Simulation summary

RPA@r2SCAN run on HfMnCoSn intermetallic (space group F-43m, cubic) finished: E_f = -0.2 eV/atom
r²SCAN run on SbNiO3 (space group Pnma, orthorhombic) (remark: not the ground state) finished: net magnetic moment μ = 0.4 μB per atom
MS0 run on hafnium zirconium bismuth arsenide Hf3ZrBi2As2 (space group P3m1, trigonal) finished: electronic DOS in a window of about ±0.2 eV centered on the Fermi energy = 0.232 states/eV per atom
PBEsol+SOC run on CrGaF6 (space group R-3), on the lattice of CrAlF6 finished: net magnetic moment μ = 0.4 μB per atom
PBEsol run on Pb2ZnHgTe4 (space group P2/m) finished: cell volume per atom = 29 Å^3/atom
HSE06 run on GaMnZr2Hf3Sb2 (space group Amm2, orthorhombic), spin polarisation off finished: calculated band-gap energy = 0.0 eV
LDA run on Bi2AsSeCl (space group I-4m2, tetragonal), external pressure of 0.5 GPa finished: electronic DOS in a window of about ±0.2 eV centered on the Fermi energy = 0.133 states/eV per atom
PBEsol run on ZrW2MoC4 (space group C2/m) finished: E_f = -0.2 eV/atom
MACE-MPA-0 (machine-learned potential) run on ruthenium aluminum silicide Ru3Al2Si (space group Cmmm, orthorhombic) finished: wavenumber of the lowest-lying optical phonon at the Brillouin zone centre (negative if imaginary) = 119.6 cm-1
PBEsol run on LiScBi2O6 (space group R3) finished: wavenumber of the lowest-lying optical phonon at the Brillouin zone centre (negative if imaginary) = 112.7 cm-1
HSE06+D3 run on ZnIn2Se4 (space group R3m), +1% biaxial strain in the (0001) plane finished: out-of-plane strain ε_⊥ for the (0001) orientation = -0.552 %
PBEsol run on GaAuOS (space group P21/c, monoclinic) finished: absorption edge at α = 10 μm⁻¹ = 2.758 eV, R at 589 nm = 24.28 %, n at 589 nm = 2.942, optical extinction coefficient at a wavelength of 589 nm = 0.046, n at 193 nm = 1.692, optical extinction coefficient at a wavelength of 193 nm = 1.727